Calculated properties

HfO2 [#29], Sc at the Hf position, net spin 1 μB at charge 0 and 0 μB at charge -1 / HSE06 hybrid DFT (remark: the same atoms are lower as another defect; from an extrapolated curve; such values missed their lab check) / Franck–Condon relaxation energy in charge state 0 after a vertical transition from charge state -1 1.04 eV / dimensionless Huang–Rhys coupling constant S for the defect relaxing in charge state 0 from its charge -1 geometry 30
NiSi [#62], vacancy-mediated Ir diffusion, on Ni's site, paired with a vacancy of Ni, axes b < a < c / PBEsol on r²SCAN geometries (remark: not checked against measurements; activation energies built on it missed their lab check) / energy barrier for migration parallel to [100] 2.84 eV / upper bound on the migration barrier for three-dimensional diffusion 2.97 eV / E_saddle,max (solute hops) − E_min (solute–vacancy pair) 2.97 eV
β-Si3N4(0001) with F and NH coverages of 6.0 and 6.0 nm⁻², etch step (*N)2(*NH)SiF + H2O(g) → (*N)(*NH)SiF(OH) + *NH (H2O breaking the Si-N back bond (to *N)), 1.50 nm² cell / HSE06-D3(BJ)//r²SCAN+rVV10 (remark: r2SCAN+rVV10 missed its lab check on barriers) / intrinsic activation barrier (referenced to the adsorbed reactants) 1.83 eV / saddle-point energy relative to the separated-reactant asymptote 1.44 eV / reverse barrier 0.66 eV
SiC [F-43m], interstitial B at the C core of the Lomer edge dislocation, Burgers vector 1/2⟨110⟩, line along ⟨110⟩, glide plane (001), core structure: 5/7 ring, one defect per 12.3 Å of line / dielectric-dependent r²SCAN hybrid on r²SCAN geometries (remark: the same calculation in r2SCAN missed its lab check in Si; the crystal between the cell's cores is strongly sheared) / defect–dislocation binding energy at midgap E_F, q = +1 at the core and q = +3 in the bulk, positive for attraction 3.42 eV
zinc-blende ZnSe [F-43m], Mn on Zn's site, with the pure elements as reservoirs / HSE06 hybrid DFT (remark: a hybrid suits this metal reservoir poorly; not checked against measurements) / formation energy (E_F = E_g/2) -0.77 eV / ground-state defect charge for E_F − E_V = E_g/2 0.00 e / E_f(q = 0, E_F = E_VBM) -0.77 eV
HfO2:(Mg,Mo) in the polar Pca2₁ phase, on 3.12% and 3.12% of cation sites respectively, stress-free, one quasi-random Hf30MgMoO64 cell, single domain, axis 1 the long one and 3 along the polarization as counted from fluorite / DFT (PBEsol) (remark: not checked against measurements) / stress-form piezoelectric constant (e33) -1.41 C m⁻² / stress-form piezoelectric constant (e31) -2.01 C m⁻² / stress-form piezoelectric constant (e32) -1.53 C m⁻² / stress-form piezoelectric constant (e15) -0.30 C m⁻² / stress-form piezoelectric constant (e24) 0.70 C m⁻²
monoclinic ZrO2 [#14], complex of Ge at the Zr position and C at the O position, charge +1, spin 1/2, on the O site with 4 Zr at a mean 2.21 Å, about C1 symmetry, nucleus: Zr with 7 O at 2.01 to 2.43 Å, 3.39 Å from the atom with the most spin / DD-PBE0 on HSE06 geometries (remark: this charge is never the stable one; the isotropic part is numerically unsure by about 3 MHz; the isotropic part lacks core polarization) / isotropic component of the ⁹¹Zr hyperfine tensor -5.87 MHz
amorphous InGaZnO_x (In/Ga/Zn molar ratio 1/1/2), In atom (neighbours O at 2.06, 2.12, 2.14 and 2.37 Å; nearest metal Zn at 2.80 Å; 1.93 Å from the defect) with the most spin in its sphere at an O vacancy with one H 3.1 Å away (charge 0; as H on metal; the missing O was bonded to 2 Ga and 1 Zn; the metals nearest to the vacant site are In at 1.9 Å, Zn at 2.2 Å, Ga at 2.7 Å, In at 3.0 Å and Ga at 3.1 Å) / r2SCAN meta-GGA (remark: not checked against measurements; a learned potential made the glass; it may ionize in a larger cell; this method's Ga and In couplings were 30 to 70% too small in two measured radicals; the isotropic part lacks core polarization; this form is never the stable one in HSE06) / ¹¹⁵In isotropic hyperfine coupling constant 4017 MHz / principal value of A(¹¹⁵In) with the smallest magnitude 3939 MHz / A_mid(¹¹⁵In) (hyperfine principal value of intermediate magnitude) 3945 MHz / ¹¹⁵In A-tensor principal value (largest by absolute value) 4168 MHz
Si(110) with a monolayer of H (one on each outermost Si atom), etch step (*Si)(*SiH)2Si• + SF4(g) → (*Si)(*SiH)2SiF + SF3(g) (the dangling bond taking F from SF4), 1.25 nm² cell / HSE06-D3(BJ)//r²SCAN+rVV10 (remark: not checked against measurements; its electronic state is in doubt) / reaction energy from separated reactants to adsorbed products -1.83 eV
W diffusion along the coincidence interface of Ru(0001) with Ta-terminated WC-type TaN(0001), matched at 16:13 surface cells, rotated by 13.9°, TaN strained by 2.2% and 2.2% / DFT (PBEsol) (remark: the same calculation in r2SCAN missed its lab check; an idealized interface) / energy difference between substitutional W and the most stable state of W there 0.00 eV
rutile MgF2 [P42/mnm], Au on Mg's site / HSE06 hybrid DFT / d_min(Au–F), q = -1 2.20 Å / Au off-site displacement, q = -1 0.03 Å / d_min(Au–F), q = -3 2.55 Å / Au off-site displacement, q = -3 1.52 Å
Pd adatom on Mo(100) / DFT (PBEsol) / d_min(adatom–Mo) at the saddle point of the lowest-energy hopping path 2.51 Å / adatom z coordinate at the saddle point of the easiest hop, with the clean surface's topmost atom at z = 0 1.84 Å / Bader partial charge at the lowest-barrier hop's transition state -0.53 e / absolute value of the Hirshfeld-projected spin moment on the adatom, easiest-hop TS 0.00 μ_B